{"formula": "N/Ge(100), coverage 1.6 N nm⁻², adsorbed on the clean p(2×2) buckled-dimer reconstruction", "case": "1.28 nm² cell", "xc": "r2SCAN+rVV10", "remark": "a rebuilt layer, which a real surface needn't reach; from a provisional projection", "mean nitrogen–germanium ICOHP for added nitrogen that is 3-fold coordinated by germanium and sits over 0.6 Å below at least one of those atoms [eV]": -6.77, "average N-Ge bond order (ICOBI) for added N bonded to 3 Ge (at least one of them more than 0.6 Å above the N)": 0.89}